Task: estimate the PBE+D3(BJ) result for Mo3ReS5Se3 [P3m1] (+1% uniaxial strain along [1-100]).
Answer: magnetic moment per atom 0.04 μB/atom

Task: estimate the PBE result for AgMnO2 [P63/mmc] (on the lattice of AgCoO2).
Answer: magnetic moment per atom 0.54 μB/atom

Task: estimate the PBE result for a sheet of MnCl<sub>3</sub>.
Answer: magnetic moment per atom 0.25 μB/atom

Task: estimate the PBEsol result for a sheet of CuTeMoO<sub>6</sub>.
Answer: magnetic moment per atom 0.11 μB/atom

Task: estimate the PBE result for cubic Ta<sub>3</sub>Co<sub>3</sub>C [Fd-3m].
Answer: magnetic moment per atom 0.18 μB/atom

Q: What does LDA give for orthorhombic Fe<sub>2</sub>CoNi<sub>3</sub>B<sub>6</sub> [Amm2]?
A: The magnetic moment per atom is 0.14 μB/atom.

Task: estimate the r2SCAN result for orthorhombic Sr<sub>3</sub>Cr<sub>2</sub>InO<sub>8</sub> [Pmm2].
Answer: magnetic moment per atom 0.00 μB/atom

Task: estimate the optB86b-vdW result for tetragonal VNbO<sub>4</sub> [P-4m2] (fixed LuNbO<sub>4</sub> cell).
Answer: magnetic moment per atom 0.33 μB/atom